Calculated properties

formula  space group  system  functional  result
AuCuI2  R3m, #160  at 1.5 gigapascals  DFT-r2SCAN  computed lowest direct bandgap 0.718 eV
ordered Hf0.8Zr0.2N  I4/m, #87  ε_biax = +1.6% in the (001) plane  DFT-r2SCAN  volume per atom 12 Å3/atom